Q: What does PBEsol give for Rh substituting for Pt in L12 FePt3 (Pm-3m) (1 in 24) (remark: not the ground state)?
A: The near-Fermi-level density of states (DOS, window half-width ≈ 0.4 eV) is 1.095 states/eV per atom, the spin polarization ratio near the Fermi energy is -37.76 %, the net magnetic moment of the simulation cell (spin only) is 33.53 Bohr magnetons and the max. atomic spin moment ms is 3.244 Bohr magnetons.

Task: estimate the LC-ωPBE result for a neutral Au vacancy in K3AuSn4 (Pmmn) (32-atom cell) (remark: doubtful: the run may have ended in a false, metastable or unconverged electronic or spin state).
Answer: theoretical largest energy gap near the Fermi level 0.937 eV, theoretical highest occupied to lowest unoccupied eigenvalue gap 0.000 eV, net magnetic moment of the simulation cell (spin only) 0.000 Bohr magnetons and max. atomic spin moment ms 0.050 Bohr magnetons